First-principles data

Formula	Case	Method	Remark	PKa at 25 °C
addition of H₂O to aqueous [B(C₂H₃O₂)(OH)₂] with loss of H⁺ to form [B(C₂H₃O₂)(OH)₃]⁻	ligand, in any protonation state: acetate	LC-ωPBE-D3(BJ)/SMD//B3LYP-D4 with no outer waters and a literature proton hydration energy	the same calculation in ωB97M-V/SMD missed its lab check; the method's mean absolute error on like measurements is 4.1 log units	6.4